Formula, Symmetry, System, Theory, Remark, ΔE_f [eV]
Ge8S3Se5, P1, "neutral S vacancy (site 1 of 2), 32-atom cell, from the pure elements", DFT-LDA, -, 2.46
Te2Se, -, "neutral Se-on-Te antisite defect (3-fold site) in a sheet, in the selenium-rich limit, using a cell of 48 atoms", hybrid DFT (HSE06), -, 0.09
Ca2Mg5As3N2, I4/mmm, "neutral C interstitial defect, vs. pure elements, 24 atoms/cell", r2SCAN+rVV10, doubtful: it includes the strain energy of another functional's geometry, 2.33
MnRh2TeO8, P2/m, "neutral O vacancy (next to 1 Mn, 1 Rh and 1 Te), 24-atom cell, from the pure elements", hybrid DFT (HSE06), doubtful: it includes the strain energy of another functional's geometry, 2.08
CaGaAlS4, Cmcm, "neutral Al vacancy, vs. pure elements, 56 atoms/cell", DFT (r2SCAN), -, 6.97
InAl3AsSb3, Amm2, "neutral As-on-In antisite, 32-atom cell, from the pure elements", r2SCAN+rVV10, -, 1.82
Sn4Ge3Si5, Pm, "neutral Si interstitial, vs. pure elements, 24 atoms/cell", r2SCAN+SOC, -, 3.17
Hf3RhCo2, P4/mmm, "neutral Co vacancy, vs. pure elements, 24 atoms/cell", r2SCAN+rVV10, -, 1.98
Zr3PdNi3As4, Pm, "neutral Pd-on-Ni antisite defect (11-fold site), vs. pure elements, 33 atoms/cell", SevenNet-l3i5 (machine-learned potential), -, -0.11
HfPtGe, Pnma, "neutral Ge-on-Pt antisite defect, vs. pure elements, 24 atoms/cell", PET-OMAD-S+D3(BJ) (machine-learned potential), -, 2.47
NbMo4Pt2Cu, P-4m2, "neutral Nb vacancy, vs. pure elements, 32 atoms/cell", hybrid DFT (HSE06), doubtful: it includes the strain energy of another functional's geometry, 3.68
MgIn2VO6, R3, "neutral Mg-on-In antisite defect (site 2 of 2), vs. pure elements, 40 atoms/cell", DFT (r2SCAN), "doubtful: the run may have ended in a false, metastable or unconverged electronic or spin state", -2.76
Pb7Se6Te, R-3m, "neutral Pb vacancy (site 3 of 4), vs. pure elements, 42 atoms/cell", DFT (r2SCAN), -, 2.41
CaLaCo4P4, P4/mmm, "neutral Ca vacancy, vs. pure elements, 40 atoms/cell", MACE-MPA-0 (machine-learned potential), -, 2.96
Hf3Zr3NbN8, R-3m, "neutral Hf interstitial, vs. pure elements, 30 atoms/cell", SOGGA, doubtful: it includes the strain energy of another functional's geometry, -3.95
Ge6S3SeTe2, P1, "neutral Se-on-Te antisite defect (site 1 of 2), vs. pure elements, 24 atoms/cell", hybrid DFT (HSE06), doubtful: it includes the strain energy of another functional's geometry, -0.47
Y2Ga3Al3, R-3m, "neutral Y-on-Ga antisite, 32-atom cell, from the pure elements", r2SCAN+SOC, doubtful: it includes the strain energy of another functional's geometry, -0.02
In5GaAs3Sb3, Cm, "neutral Ga interstitial, vs. pure elements, 36 atoms/cell", DFT (PBEsol), doubtful, 0.88
Sr2Au2Al, Fdd2, "neutral O interstitial defect, vs. pure elements, 30 atoms/cell", hybrid DFT (HSE06), doubtful: it includes the strain energy of another functional's geometry, -4.67
BaGeOsO6, P312, "neutral Cu interstitial defect, vs. pure elements, 27 atoms/cell", MACE-MPA-0 (machine-learned potential), -, 0.74
K6Fe2O5, Cm, "neutral O vacancy (site 3 of 3), vs. pure elements, 26 atoms/cell", hybrid DFT (HSE06), -, 4.75
SrGeV2O8, P-3, "neutral Ge-on-vanadium antisite defect, vs. pure elements, 36 atoms/cell", hybrid DFT (HSE06), doubtful: it includes the strain energy of another functional's geometry, 5.39
YAlSn2, P4/mmm, "neutral Y-on-Al antisite defect, vs. pure elements, 32 atoms/cell", AM05, doubtful: it includes the strain energy of another functional's geometry, -0.97
Ti4Nb3Pt2, P-3m1, "neutral H interstitial defect, vs. pure elements, 36 atoms/cell", SevenNet-0 (machine-learned potential), -, -0.11